{"compound": "Zn replacing Si near the amorphous SiO2/amorphous InGaZnO4 interface (structural model 2)", "system": "a-SiO2 side, 1.6 Å from interface 2, site with 4 O nearest neighbors", "method": "DFT (r2SCAN)", "remark": "one site in one model; includes a wider rearrangement of the stack; involves a charge at which the stack's own anions bond to each other; not converged with the cell's size; the same calculation in HSE06 missed its lab check", "transition level above valence band of amorphous InGaZnO4 (+1/-2) [eV]": 0.39}
{"compound": "C_O + H near the interface of amorphous Al2O3 on amorphous InGaZnO4", "system": "1.2 Å deep in a-InGaZnO4, measured from interface 1", "method": "HISS", "remark": "one site in one model; the glass itself may hold the carrier; the passivant doesn't stay bonded at the defect; includes a wider rearrangement of the stack; an unsure charge correction; its depth differs with its charge; the same calculation in HSE06 missed its lab check", "transition level above valence band of amorphous InGaZnO4 (+7/+5) [eV]": 2.67}
{"compound": "near-interfacial O_i defect in an a-HfO2/a-InGaZnO4 stack", "system": "depth 0.7 Å in amorphous InGaZnO4 measured from interface 1, bonds to 1 In and 1 O in the +1 charge state and to 1 Ga, 1 In and 1 Zn in the -2 state", "method": "HISS", "remark": "one site in one model; a metastable level in HSE06; includes a wider rearrangement of the stack; the defect moves or rebonds away from this site; not converged with the cell's size; its depth differs with its charge; the same calculation in HSE06 missed its lab check", "transition level above valence band of amorphous InGaZnO4 (-1/-2) [eV]": 2.32}